DFT results

LiBaMgGaSiN4 (P42) by r²SCAN+U, at the ground state's structure -> estimated energy of the trivalent cerium 5d state below the bottom of the conduction band 0.93 eV
Sr2LaAlO5 (P21/c) by PBEsol, at the ground state's structure -> estimated energy of the trivalent cerium 5d state below the bottom of the conduction band 0.59 eV
Lu2OF4 (Pmc21) by r²SCAN+U, at the ground state's structure -> estimated energy of the trivalent cerium 5d state below the bottom of the conduction band 1.23 eV
Gd3Al4Si2O4N7 (P4bm) by PBEsol, at the ground state's structure -> estimated energy of the trivalent cerium 5d state below the bottom of the conduction band 0.52 eV
La3Si6N11 (P4bm) by r²SCAN+U, at the ground state's structure -> estimated energy of the trivalent cerium 5d state below the bottom of the conduction band 0.56 eV
RbYSiS4 (P21) by PBEsol, at the ground state's structure -> estimated energy of the trivalent cerium 5d state below the bottom of the conduction band 0.63 eV
Li4Sr3CaGa3AlN8 (Pm) by r²SCAN+U, at the ground state's structure -> estimated energy of the trivalent cerium 5d state below the bottom of the conduction band 0.46 eV
K5La4HO8 (P-1), site: La1 by PBEsol, at the ground state's structure -> estimated energy of the trivalent cerium 5d state below the bottom of the conduction band 0.99 eV
SrAl2Ge2O8 (P-3) by r²SCAN+U, at the ground state's structure -> estimated energy of the trivalent cerium 5d state below the bottom of the conduction band 0.55 eV
LaOI (lanthanum oxide iodide) (P4/nmm) by PBEsol, at the ground state's structure -> estimated energy of the trivalent cerium 5d state below the bottom of the conduction band 0.61 eV
LaY(BO3)2 (Pmc21) by PBEsol, at the ground state's structure -> estimated energy of the trivalent cerium 5d state below the bottom of the conduction band 0.06 eV
KSrY(BO3)2 (R3m) by r²SCAN+U, at the ground state's structure -> estimated energy of the trivalent cerium 5d state below the bottom of the conduction band 0.24 eV
NaGd2Al3Si2O12 (I41/acd) by r²SCAN+U, at the ground state's structure -> estimated energy of the trivalent cerium 5d state below the bottom of the conduction band 0.68 eV
Na2Gd2HfSi3O12 (Ibca), site: Gd1 by r²SCAN+U, at the ground state's structure -> estimated energy of the trivalent cerium 5d state below the bottom of the conduction band 0.61 eV
Ca14Ac7P6NI28 (P3) by r²SCAN+U, at the ground state's structure -> estimated energy of the trivalent cerium 5d state below the bottom of the conduction band 0.28 eV
NaLa5Si12O2N20 (P4) by r²SCAN+U, at the ground state's structure -> estimated energy of the trivalent cerium 5d state below the bottom of the conduction band 0.83 eV